{"compound": "gas-phase reaction W(NH2)3Cl3 + NH3 → W(NH2)4Cl2 + HCl", "method": "ωB97X-D3(BJ)", "W-N distance (new bond in the first product) [Å]": 1.95, "W-N Mayer bond order (new bond in the first product)": 1.36, "Hirshfeld charge on the W in the first product [e]": 0.67, "H-Cl distance (new bond in the second product) [Å]": 1.28, "H-Cl Mayer bond order (new bond in the second product)": 0.99}
{"compound": "amorphous InGaZnO4 (cooled at 3 K/ps)", "system": "In atom (neighbours O at 2.04, 2.07, 2.10, 2.24, 2.30 and 2.62 Å; nearest metal Ga at 2.95 Å; 3.1 Å from the defect) at interstitial H (charge +1; as a hydroxyl; nearest metals Ga at 2.5 Å, In at 2.7 Å, Ga at 2.9 Å, In at 3.1 Å and Zn at 3.1 Å)", "method": "HSE06 on r²SCAN geometries", "remark": "such values missed their lab check, which had only other elements; a learned potential made the glass", "quadrupole coupling C_Q of ¹¹⁵In [MHz]": 311, "field-gradient asymmetry η": 0.71}
{"compound": "CF4/InP(110) adsorption system with a bare substrate", "system": "molecular adsorbate, areal density 0.68 nm⁻²", "method": "rev-vdW-DF2//r²SCAN+rVV10", "remark": "the same calculation in r2SCAN+rVV10 missed its lab check", "adsorption energy (negative if bound) [eV]": -0.16}
{"compound": "an O vacancy with Mg in place of Hf beside it near the interface of monoclinic HfO2(001) on amorphous SiO2", "system": "0.2 Å into the monoclinic HfO2 from interface 1", "method": "HISS", "remark": "one site in one model; shallow levels aren't counted; the defect moves or rebonds away from this site; a nearby site is lower; a lower state of another sort isn't counted", "stable charge with the Fermi level at the VBM of monoclinic HfO2 [e]": 2, "stable charge with the Fermi level at the CBM of monoclinic HfO2 [e]": -2}
{"compound": "O vacancy near the amorphous ZrO2/amorphous Al2O3 interface", "system": "distance to interface 1 = 0.0 Å, in a-Al2O3, nearest neighbors 2 × Al, 1 × Zr", "method": "r²SCAN", "remark": "one site in one model; the glass itself may hold the carrier; not converged with the cell's size; an unsure charge correction; a lower structure may be missing; the same calculation in HSE06 missed its lab check", "transition level above valence band of amorphous ZrO2 (+2/+1) [eV]": 3.92}
{"compound": "ligand-exchange equilibrium [Ga(H2O)6]³⁺ + C5H8NO2⁻ ⇄ [Ga(C5H8NO2)(H2O)4]²⁺ + 2 H2O in aqueous medium", "system": "ligand, in any protonation state: L-prolinate", "method": "ωB97M-V/SMD//B3LYP-D4 with no outer waters", "remark": "this method missed its lab check; the method's mean absolute error on like measurements is 9.3 log units", "log10 of the binding constant at 25 °C": 21.9, "standard Gibbs energy of reaction at 25 °C [kJ/mol]": -124.8}
{"compound": "SiH2Cl adsorbed on Si-terminated NbSi2(10-12) precovered with 7.8 CH3O per nm²", "system": "1.53 nm² cell", "method": "rev-vdW-DF2", "remark": "this method missed its lab check on clean surfaces; the surface itself rearranges", "formation energy (against SiH4(g), HCl(g) and H2(g)) [eV]": -0.86, "change in adsorption energy from the clean surface (positive if weaker) [eV]": 0.93}
{"compound": "fluorinated monoclinic ZrO2(-111), with 18.0 F per nm²", "system": "reaction Zr(THF)* + THF(g) → Zr(THF)2* at a top Zr atom (originally bonded to 6 F; already out on the surface, 6.4 Å from its lattice site), in a rebuilt form of the surface, 1.33 nm² cell", "method": "rev-vdW-DF2//r²SCAN+rVV10", "remark": "not checked against measurements; includes a rearrangement of the surface; the last uptake includes an O atom's return to its site; the surface has many rebuilt forms, and lower ones may exist; the surface is metastable, as it has a lower form", "reaction energy of the ligand's uptake [eV]": -1.45}